Within RPBE, N(i) diffusion in Ta [No. 229] (path: the lowest for long-range travel) is found to have a migration energy barrier of 1.39 eV. Within LDA, rock salt AlN (stress-free) (remark: the same calculation in r2SCAN+rVV10 missed its lab check) is found to have an energy above the wurtzite phase of 194.0 meV per formula unit. Within optB88-vdW//r²SCAN+rVV10, the reaction HfCpCl3 → C5H4Cl3Hf* + H* (by C-H scission; HfCpCl3 = trichloro(cyclopentadienyl)hafnium) at a full inhibitor layer of acetylacetone (enol) (bound by Hacac → C5H7O2* + ½ H2; 2.7 per nm²) on bare W(110) (1.48 nm² cell) (remark: not checked against measurements) is found to have an energy of the transition state with respect to the separated reactants of 2.49 eV, a surface reaction barrier starting from the adsorbed state of 3.15 eV, a transition-state energy difference between the inhibited and uninhibited surfaces (inhibited − uninhibited, each at its best site) of 4.69 eV and an adsorbed-product state energy with respect to the isolated reactants of 1.68 eV. gaseous Et2O (name: diethyl ether) was studied in binary-encounter-Bethe (BEB) theory on Hartree-Fock orbitals with an ωB97M-V threshold (remark: not checked against measurements), where its electron-impact TICS at 70 eV equals 12.3 Å², its electron-impact TICS at 100 eV equals 12.1 Å², its electron-impact TICS at 200 eV equals 9.84 Å², its electron-impact TICS at 500 eV equals 5.85 Å² and its electron-impact TICS at 1000 eV equals 3.56 Å². the aqueous reaction with reactants NH2OH and Ge(OH)3(OSiH3) and products Ge(OH)3(ONH2) and SiH3(OH) (undissociated molecules at 1 mol/L in pure water, no explicit solvent) was studied in DLPNO-CCSD(T)/CBS//B3LYP-D4 plus ωB97M-V/SMD solvation (remark: checked against only a few measurements), where its ΔrG(25 °C) equals 14.0 kJ mol⁻¹. an adatom of Ru on free-standing monolayer 2H-WS2 was studied in dielectric-dependent range-separated hybrid r²SCAN (remark: such values missed their lab check), where its (+/0) defect level above the top of the valence band equals 1.08 eV, its (+/0) defect level below the bottom of the conduction band equals 1.84 eV, its charge-state transition energy E(+1/0) on the absolute vacuum scale equals -5.35 eV, its (0/−) defect level above the top of the valence band equals 2.35 eV, its (0/−) defect level below the bottom of the conduction band equals 0.58 eV and its charge-state transition energy E(0/-1) on the absolute vacuum scale equals -4.08 eV. An O atom (bonded to 3 Ga at 1.85 to 2.06 Å) in amorphous Ga2O3 (defect-free, quenched sample 1) was studied in r²SCAN with semicore states (remark: such values missed their lab check; a learned potential made the glass), where its ¹⁷O quadrupolar coupling constant C_Q equals 5.23 MHz. the reaction RuI(CO)2(g) → Ru(CO)2(g) + I(g) was studied in PBE0-D3(BJ)//ωB97X-D3(BJ) (remark: not checked against measurements), where its BDE(0 K) equals 2.93 eV.